crystal; symmetry; method; result
CuGePTe; R3m, no. 160; DFT-PBEsol; "second-order elastic constant C13 47.71 GPa; second-order elastic constant C33 120.3 GPa; second-order elastic constant C44 28.40 GPa; Poisson's ratio (Hill) 0.399"
HgGeF6; R-3, no. 148; PBEsol+D3; "second-order elastic constant C13 34.55 GPa; second-order elastic constant C33 67.47 GPa; second-order elastic constant C44 31.18 GPa; Poisson's ratio (Hill) 0.327; v_L (polycrystal) 3.205 km/s; S-wave velocity of the polycrystalline material 1.625 km/s"
BaMgTe2; R3m; DFT-PBEsol; "second-order elastic constant C13 23.48 GPa; second-order elastic constant C33 84.45 GPa; second-order elastic constant C44 22.84 GPa; Poisson's ratio (Hill) 0.285; v_L (polycrystal) 3.505 km/s; S-wave velocity of the polycrystalline material 1.923 km/s"
ScPtP; P-6m2; DFT-PBEsol; "second-order elastic constant C13 89.59 GPa; second-order elastic constant C33 134.9 GPa; second-order elastic constant C44 56.02 GPa; Poisson's ratio (Hill) 0.356; v_L (polycrystal) 4.766 km/s; S-wave velocity of the polycrystalline material 2.252 km/s"